Task: estimate the r2SCAN meta-GGA result for Rb3Li2GaMo4O16 (I-42d).
Answer: rms displacement at 298 K (Rb, c) 0.182 Å, rms displacement at 298 K (Rb, perpendicular to c) 0.171 Å, rms displacement at 298 K (Li, c) 0.155 Å, rms displacement at 298 K (Li, perpendicular to c) 0.146 Å, rms displacement at 298 K (Ga, c) 0.116 Å and rms displacement at 298 K (Ga, perpendicular to c) 0.140 Å

Task: estimate the r2SCAN meta-GGA result for LiRuSn4 intermetallic (I4/mcm).
Answer: resistivity at 300 K (a) 59 μΩ cm and resistivity at 300 K (c) 22 μΩ cm